DFT results

low-density amorphous InGaZnO₄ (5.53 g/cm³), O atom (bonded to 1 In and 2 Ga at 1.83 to 2.14 Å), pristine, quenched model 6
functional: r2SCAN with semicore states
remark: such values missed their lab check; a learned potential made the glass
¹⁷O quadrupolar coupling constant C_Q: 5.14 MHz